DFT results

Crystal, Case, Method, Remark, Result
a-Ta2O5 (4.7 OH/nm²), "reaction O-[C4H12NSi]* + HfCl4 → O-HfCl3* + [C4H12NSi]Cl at a full inhibitor layer of bis(dimethylamino)dimethylsilane (bound by SiMe2(NMe2)2 + H* → SiC4H12N* + C2H7N; 3.1 per nm²), supercell area 1.27 nm², p_gas = 10 Pa", transition-state theory on ωB97M-V//r2SCAN+rVV10, not checked against measurements; one patch of a glass that a learned potential made; the slab has a lower form; with estimated vibrations, "log10 of the site-normalised net rate (s⁻¹) at 150 °C, parallel reactions not considered -12.4; log10 of the site-normalised net rate (s⁻¹) at 250 °C, parallel reactions not considered -10.4; log10 of the site-normalised net rate (s⁻¹) at 350 °C, parallel reactions not considered -9.0"
"hydroxylated m-ZrO2(-111), bridging OH coverage 4.5 nm⁻²", "reaction O-H* + MoO2Cl2 → O-MoO2Cl* + HCl at a full inhibitor layer of trimethoxy(propyl)silane (bound by Si(nPr)(OMe)3 + H* → SiC5H13O2* + CH4O; 2.3 per nm²), supercell area 1.33 nm², p_gas = 10 Pa", transition-state theory on ωB97M-V//r2SCAN+rVV10, not checked against measurements; no saddle was found; other bonds change too; the products lie above the transition state; with estimated vibrations, "log10 of the site-normalised net rate (s⁻¹) at 250 °C, parallel reactions not considered -4.7; log10 of the site-normalised net rate (s⁻¹) at 400 °C, parallel reactions not considered -3.7; log10 of the site-normalised net rate (s⁻¹) at 550 °C, parallel reactions not considered -3.0"
bare Cu(111), "reaction HfCpCl3 → Hf(C5H5)Cl2* + Cl* (HfCpCl3 = trichloro(cyclopentadienyl)hafnium) at a full inhibitor layer of acetylacetone (enol) (bound by Hacac → C5H7O2* + ½ H2; 2.7 per nm²), 1.48 nm² cell, gas at 10 Pa", transition-state theory on rev-vdW-DF2//r2SCAN+rVV10, "not checked against measurements; a higher saddle may lie on the way; the inhibitors move aside, over an unknown barrier; the product can fall back, so it assumes a further step that takes 1 s; with estimated vibrations", "log10 of the site-normalised net rate (s⁻¹) at 150 °C, parallel reactions not considered -15.6; log10 of the site-normalised net rate (s⁻¹) at 250 °C, parallel reactions not considered -15.3; log10 of the site-normalised net rate (s⁻¹) at 350 °C, parallel reactions not considered -15.0"
bare Ru(0001) surface, "reaction HfI4 → HfI3* + I* at a full inhibitor layer of aniline (bound by aniline → C6H6N* + ½ H2; 1.9 per nm²), less one molecule per cell,, supercell area 1.57 nm², p_gas = 10 Pa", transition-state theory on rev-vdW-DF2//r2SCAN+rVV10, "not checked against measurements; other bonds change too; the product can fall back, so it assumes a further step that takes 1 s; with estimated vibrations", "log10 of the site-normalised net rate (s⁻¹) at 150 °C, parallel reactions not considered 0.5; log10 of the site-normalised net rate (s⁻¹) at 250 °C, parallel reactions not considered 0.5; log10 of the site-normalised net rate (s⁻¹) at 350 °C, parallel reactions not considered 0.5"
a-TiO2 (4.1 OH/nm²), "reaction O-H* + HfCl4 → O-HfCl3* + HCl at a full inhibitor layer of butylphosphonic acid (bound by BuPO3H2 + OH* → PC4H10O3* + H2O; 3.4 per nm²), supercell area 1.46 nm², p_gas = 10 Pa", transition-state theory on ωB97M-V//r2SCAN+rVV10, "not checked against measurements; a surface atom is drawn up, over an unknown barrier; from a constrained structure, not a true saddle; one patch of a glass that a learned potential made; other bonds change too; with estimated vibrations", "log10 of the site-normalised net rate (s⁻¹) at 150 °C, parallel reactions not considered -28.1; log10 of the site-normalised net rate (s⁻¹) at 250 °C, parallel reactions not considered -20.3; log10 of the site-normalised net rate (s⁻¹) at 350 °C, parallel reactions not considered -15.0"
bare W(110) surface, "reaction Mo(CO)6 → Mo(CO)5* + CO* at a full inhibitor layer of pyridine (bound by pyridine → C5H4N* + ½ H2; 4.7 per nm²), less one molecule per cell,, supercell area 1.48 nm², p_gas = 10 Pa", transition-state theory on r2SCAN+rVV10, "not checked against measurements; from a constrained structure, not a true saddle; other bonds change too; the inhibitors move aside, over an unknown barrier; the top may be a constrained point on the way into the layer; with estimated vibrations", "log10 of the site-normalised net rate (s⁻¹) at 150 °C, parallel reactions not considered 3.6; log10 of the site-normalised net rate (s⁻¹) at 250 °C, parallel reactions not considered 2.5; log10 of the site-normalised net rate (s⁻¹) at 350 °C, parallel reactions not considered 1.7"
amorphous Si3N4 surface with 4.3 NH2 nm⁻² and 4.3 NH nm⁻², "reaction [CH3O3S]* + HfCp(NMe2)3 → NMe2* + [CH3O3S]Hf(C5H5)(NMe2)2 (HfCp(NMe2)3 = (cyclopentadienyl)tris(dimethylamido)hafnium) at a full inhibitor layer of methanesulfonic acid (bound by MeSO3H + NH2* → CH3SO3* + NH3; 3.4 per nm²), less one molecule per cell,, supercell area 1.16 nm², p_gas = 10 Pa", transition-state theory on rev-vdW-DF2//r2SCAN+rVV10, not checked against measurements; a higher saddle may lie on the way; an unconfirmed saddle; its edge-sharing tetrahedra may be unusually reactive; one patch of a glass that a learned potential made; the slab has a lower form; with estimated vibrations, "log10 of the site-normalised net rate (s⁻¹) at 150 °C, parallel reactions not considered -33.9; log10 of the site-normalised net rate (s⁻¹) at 250 °C, parallel reactions not considered -28.3; log10 of the site-normalised net rate (s⁻¹) at 350 °C, parallel reactions not considered -24.4"
amorphous SiO2 with 4.1 OH per nm², "reaction [C4H9O3P]H* + Hf(OtBu)4 → [C4H9O3P]Hf(OtBu)3* + tBuOH (Hf(OtBu)4 = tetrakis(tert-butoxo)hafnium) at a full inhibitor layer of butylphosphonic acid (bound by BuPO3H2 + OH* → PC4H10O3* + H2O; 3.4 per nm²), 1.45 nm² cell, gas at 10 Pa", transition-state theory on HSE06-D3(BJ)//r2SCAN+rVV10, "not checked against measurements; a chelated product may be lower; crowded by its periodic images; from a constrained structure, not a true saddle; one patch of a glass that a learned potential made; the slab has a lower form; the top may be a constrained point on the way into the layer; with estimated vibrations", "log10 of the site-normalised net rate (s⁻¹) at 150 °C, parallel reactions not considered -6.1; log10 of the site-normalised net rate (s⁻¹) at 250 °C, parallel reactions not considered -6.5; log10 of the site-normalised net rate (s⁻¹) at 350 °C, parallel reactions not considered -6.8"